Calculated properties

Mg7Mn2V3O12 in P-1
functional: r2SCAN+U
incompressibility: 170 GPa